Simulation summary

Calculations on Cu3Rh3Se8 (R-3m) with r2SCAN yield a mean Bader charge (Cu) of 0.50 e, a mean Bader charge (Rh) of 0.36 e and a mean Bader charge (Se) of -0.32 e.
With r2SCAN+U, we obtain for Ni2ScAsO6 (R3) a mean Bader charge (Ni) of 1.32 e, a mean Bader charge (Sc) of 2.12 e, a mean Bader charge (As) of 2.85 e and a mean Bader charge (O) of -1.27 e.
Calculations on Bi2InO4Cl (P4/mmm) with r2SCAN yield a mean Bader charge (Bi) of 1.88 e, a mean Bader charge (In) of 2.02 e, a mean Bader charge (O) of -1.25 e and a mean Bader charge (Cl) of -0.78 e.
With r2SCAN, we obtain for D019 Mn3Ga (P63/mmc) a mean Bader charge (Mn) of 0.21 e and a mean Bader charge (Ga) of -0.62 e.